Computed values

When Ce2CrIrP2O2 (space group P-4m2) is calculated with DFT-r2SCAN, the Ir quadrupolar coupling magnitude is 206 MHz, the highest pure quadrupole resonance frequency of iridium is 103 MHz and the η of the EFG at P is 0.16.
We ran DFT-r2SCAN on IrYF7 (space group P2_1/c) and found that its size of the spin moment per iridium atom with spin-orbit interaction included is 0.07 μB.
We ran r2SCAN with HSE06 band edges on a vacant Al site in Al2GaP3 (space group Cc) (Wyckoff position 4a (0.5, 0.08, 0.5)) (remark: further charges may be stable) and found that its transition level ε(-3/-2) measured from the VBM is 1.71 eV and its transition level ε(-3/-2) measured down from the CBM is 0.58 eV.
When Ir2HgO6 (space group C2/m) is calculated with r2SCAN+SOC, the orbital moment of Ir with magnetisation in the [0.63 0 1] direction is 0.053 μB.
When C18H18N2 (space group P-1) is calculated with r2SCAN+rVV10, the average Bader charge of C is 0.09 e and the average Bader charge of H is 0.05 e.
When a Ca atom occupying a Zr lattice site next to a N atom occupying an O lattice site in monoclinic ZrO2 is calculated with DFT-r2SCAN, the lowest energy found at a separation of 4.63 Å relative to the nearest-neighbor pair (charge state -3) is -0.33 eV and the lowest energy found at a separation of 4.94 Å relative to the nearest-neighbor pair (charge state -3) is -0.39 eV.
When ZrFeLi4O6 (space group C2) is calculated with r2SCAN+U shifted to the HSE06 gap, the α at 589 nm (direct transitions only) is 9.4 per μm.
We ran r2SCAN+SOC on YMnPd6 (space group P4/mmm) and found that its local orbital moment on Mn for spin quantisation along the c axis is 0.013 μB and its μ_orb of Mn (spins ∥ a) is 0.014 μB.
We ran DFT-HSE06 on Te vacancy in Cu10Te4S13 (space group Cm) (site 2a at 0.7 0 0.47) (remark: further charges may be stable) and found that its transition level ε(0/+1) measured from the VBM is 0.30 eV and its transition level ε(0/+1) measured down from the CBM is 0.95 eV.
When the 189Os Mössbauer spectrum of Pt2OsLa6Cl3 (space group C2/m) is calculated with r2SCAN+rVV10, the Os Mössbauer quadrupole coupling constant e²qQ is -8.80 mm/s, the osmium electric field gradient (V_zz) is -12.4 ×10²¹ V/m² and the η of the EFG at Os is 0.13.
We ran r2SCAN+SOC on Ir2NiFe3 (space group Cmmm) and found that its magnetocrystalline anisotropy coefficient is 0.14 MJ/m³ and its E_MCA is 0.023 meV per magnetic atom.
When AuRb4HCl2 (space group P2/m) is calculated with r2SCAN+rVV10, the gold electric field gradient (V_zz) is 1.55 ×10²¹ V/m², the η of the EFG at Au is 0.38, the Au quadrupolar coupling magnitude is 20.5 MHz and the highest pure quadrupole resonance frequency of gold is 10.5 MHz.
We ran DFT-r2SCAN on the 197Au Mössbauer spectrum of AuLa2O4 (space group Cmce) and found that its QS(Au) is 3.37 mm/s, its gold electric field gradient (V_zz) is 31.8 ×10²¹ V/m² and its η of the EFG at Au is 0.01.
We ran r2SCAN+SOC on CsMn(CO3)2 (space group P-1) and found that its orbital moment of Mn with magnetisation in the [1 0.12 −0.32] direction is -0.003 μB.
When CsPu2O6 (space group P-1) is calculated with DFT-r2SCAN, the formation energy from the elements is -2.75 eV/atom.
We ran DFT-r2SCAN on SrSi7N10 (space group Pc) (remark: signs depend on the cell's orientation) and found that its second-harmonic generation coefficient d11 is -0.21 pm/V and its second-harmonic generation coefficient d33 is 0.06 pm/V.
When NiMoAsO (space group Pmmn) is calculated with DFT-r2SCAN, the ΔE_hull is 371 meV/atom, the atomization energy per atom is 4.60 eV/atom, the electronic density of states at the Fermi level N(E_F) is 0.40 per eV per atom, the bare Sommerfeld coefficient is 3.80 mJ/(mol K²) and the volumetric mass density is 8.48 g/cm^3.
We ran DFT-r2SCAN on the 193Ir Mössbauer spectrum of Ga2PdIrSr (space group P4/nmm) and found that its QS(Ir) is -1.55 mm/s, its iridium electric field gradient (V_zz) is -10.1 ×10²¹ V/m² and its η of the EFG at Ir is 0.00.
We ran r2SCAN with HSE06 band edges on a Ni interstitial in 2H-NiBaO3 (at the allowed chemical potentials that minimize its formation energy) and found that its energy of defect formation with the Fermi level at the gap centre is 0.89 eV.
We ran DFT-r2SCAN on the 193Ir Mössbauer spectrum of Al3IrCa2 (space group P6_3/mmc) and found that its QS(Ir) is -1.77 mm/s, its iridium electric field gradient (V_zz) is -11.5 ×10²¹ V/m² and its η of the EFG at Ir is 0.00.
We ran DFT-r2SCAN on GaAu6Y2 (space group P-3m1) and found that its gold electric field gradient (V_zz) is -7.31 ×10²¹ V/m², its η of the EFG at Au is 0.35, its Au quadrupolar coupling magnitude is 96.6 MHz and its highest pure quadrupole resonance frequency of gold is 49.3 MHz.
We ran DFT-r2SCAN on AuPd5Nb6 (space group Immm) and found that its gold electric field gradient (V_zz) is -12.9 ×10²¹ V/m², its η of the EFG at Au is 0.00, its Au quadrupolar coupling magnitude is 171 MHz and its highest pure quadrupole resonance frequency of gold is 85.6 MHz.
When the 197Au Mössbauer spectrum of PuRhPdAu (space group Pmmm) is calculated with DFT-r2SCAN, the QS(Au) is -1.63 mm/s, the gold electric field gradient (V_zz) is -15.4 ×10²¹ V/m² and the η of the EFG at Au is 0.00.
When CsAuS2 (space group P4/mbm) is calculated with r2SCAN+rVV10, the gold electric field gradient (V_zz) is 21.5 ×10²¹ V/m² and the η of the EFG at Au is 0.61.
We ran r2SCAN+SOC on Fe4AlGe (space group Pmc21) and found that its magnetocrystalline anisotropy coefficient is 0.12 MJ/m³, its E_MCA is 0.014 meV per magnetic atom, its magnetic anisotropy field H_K is 0.19 T, its magnetic hardness parameter is 0.25 and its theoretical (BH)_max is 204 kJ/m³.
When NpRbS3 (space group Pm-3m) is calculated with r2SCAN+rVV10, the rubidium electric field gradient (V_zz) is 0.00 ×10²¹ V/m², the neptunium electric field gradient (V_zz) is 0.00 ×10²¹ V/m², the sulfur electric field gradient (V_zz) is -2.99 ×10²¹ V/m², the η of the EFG at S is 0.00, the S quadrupolar coupling magnitude is 5.01 MHz and the highest pure quadrupole resonance frequency of sulfur is 2.51 MHz.
We ran DFT-r2SCAN on the 197Au Mössbauer spectrum of ScAuSn (space group P63mc) and found that its QS(Au) is 0.35 mm/s, its gold electric field gradient (V_zz) is 3.32 ×10²¹ V/m² and its η of the EFG at Au is 0.00.
When P2O5 (space group Fdd2) (at 300 K) is calculated with DFT-r2SCAN, the frequency at 50% cumulative lattice thermal conductivity is 98 cm⁻¹ and the frequency at 90% cumulative lattice thermal conductivity is 408 cm⁻¹.
When an interstitial H atom in ordered In0.2Al0.8Sb (space group Imm2) is calculated with DD-RSH-CAM, the transition level ε(-1/+1) measured from the VBM is 0.53 eV and the transition level ε(-1/+1) measured down from the CBM is 1.09 eV.
When Pt2Zr13 (space group P-1) is calculated with DFT-r2SCAN, the platinum electric field gradient (V_zz) is 5.66 ×10²¹ V/m² and the η of the EFG at Pt is 0.93.
We ran r2SCAN+rVV10 on La5GeBi2 (space group Pbam) and found that its germanium electric field gradient (V_zz) is 6.33 ×10²¹ V/m², its η of the EFG at Ge is 0.15, its Ge quadrupolar coupling magnitude is 30.0 MHz, its highest pure quadrupole resonance frequency of germanium is 4.99 MHz, its bismuth electric field gradient (V_zz) is -12.1 ×10²¹ V/m² and its η of the EFG at Bi is 0.29.
When TiAlY3S7 (space group P6_3) is calculated with r2SCAN shifted to the HSE06 gap, the calculated energy difference ΔE (absorption onset minus band gap) is 0.02 eV, the direct absorption onset at α = 10 μm⁻¹ is 1.13 eV, the α at 589 nm (direct transitions only) is 2.7 per μm and the ideal solar cell efficiency η (thickness L = 0.5 μm, direct absorption) is 31.1 %.